{"compound": "monoclinic AgMo₃O₆(PO₄)₂", "space_group": "#11", "method": "r²SCAN+U and HSE06", "highest polar longitudinal frequency [cm-1]": 1215}
{"compound": "tetragonal MgGaAlTe₄", "space_group": "#82", "method": "r²SCAN and r²SCAN+rVV10", "highest polar longitudinal frequency [cm-1]": 332}
{"compound": "MgAgAs-type HoAuSn", "method": "r2SCAN meta-GGA", "highest polar longitudinal frequency [cm-1]": 138}
{"compound": "BaSO4", "space_group": "Pnma", "method": "r2SCAN meta-GGA", "highest polar longitudinal frequency [cm-1]": 1236}
{"compound": "monoclinic LiCrSi₂O₆", "space_group": "#15", "method": "r²SCAN+U and HSE06", "highest polar longitudinal frequency [cm-1]": 1201}
{"compound": "monoclinic ordered CuTe₀.₅S₁.₅", "space_group": "#9", "method": "r2SCAN meta-GGA", "highest polar longitudinal frequency [cm-1]": 339}
{"compound": "orthorhombic CuNiSbS₃", "space_group": "#19", "method": "r2SCAN meta-GGA", "highest polar longitudinal frequency [cm-1]": 362}
{"compound": "rhombohedral AgTaWO₆", "space_group": "#146", "method": "r2SCAN meta-GGA", "highest polar longitudinal frequency [cm-1]": 998}
{"compound": "LaNbO4", "space_group": "I41/a", "method": "r2SCAN meta-GGA", "highest polar longitudinal frequency [cm-1]": 822}
{"compound": "trigonal Ba₂CaO₃", "space_group": "#164", "method": "r2SCAN meta-GGA", "highest polar longitudinal frequency [cm-1]": 464}
{"compound": "orthorhombic Hg₅O₄Br₂", "space_group": "#72", "method": "r2SCAN meta-GGA", "highest polar longitudinal frequency [cm-1]": 607}
{"compound": "tetragonal Sr₂NiMoO₆", "space_group": "#87", "method": "PBEsol+U", "highest polar longitudinal frequency [cm-1]": 752}
{"compound": "Ag2Ga2Se3S", "space_group": "C2", "method": "r2SCAN meta-GGA", "highest polar longitudinal frequency [cm-1]": 362}
{"compound": "tetragonal CuInGeS₄", "space_group": "#82", "method": "r2SCAN meta-GGA", "highest polar longitudinal frequency [cm-1]": 397}
{"compound": "Na2PdS2", "space_group": "Cmc21", "method": "r2SCAN meta-GGA", "highest polar longitudinal frequency [cm-1]": 348}
{"compound": "Ag5(BF4)2F4", "space_group": "P-1", "method": "r²SCAN and HSE06", "highest polar longitudinal frequency [cm-1]": 1112}
{"compound": "trigonal AgAsTeO₆", "space_group": "#163", "method": "r2SCAN meta-GGA", "highest polar longitudinal frequency [cm-1]": 717}
{"compound": "triclinic BaAg₂SnTe₃S", "space_group": "#1", "method": "r²SCAN and r²SCAN+rVV10", "highest polar longitudinal frequency [cm-1]": 339}
{"compound": "tetragonal Ba₆Fe₈S₁₅", "space_group": "#87", "method": "r²SCAN and PBEsol+U", "highest polar longitudinal frequency [cm-1]": 386}
{"compound": "rhombohedral UO₂F₂", "space_group": "#166", "method": "r²SCAN and r²SCAN+rVV10", "highest polar longitudinal frequency [cm-1]": 1054}
{"compound": "Mg3Ga2Se6", "space_group": "R3", "method": "r²SCAN and r²SCAN+rVV10", "highest polar longitudinal frequency [cm-1]": 356}
{"compound": "monoclinic ScNbO₄", "space_group": "#12", "method": "r2SCAN meta-GGA", "highest polar longitudinal frequency [cm-1]": 997}
{"compound": "monoclinic GdNiO₂", "space_group": "#12", "method": "PBEsol+U", "highest polar longitudinal frequency [cm-1]": 695}
{"compound": "beta-Ca₃N₂", "method": "r2SCAN meta-GGA", "highest polar longitudinal frequency [cm-1]": 522}